Computed values

Sr₄AgAu₃Bi₄ (Cm) by HSE (remark: doubtful: it includes the strain energy of another functional's geometry) → energy of mixing from SrAuBi and SrAgBi in the P63mc structure 2.297 meV/atom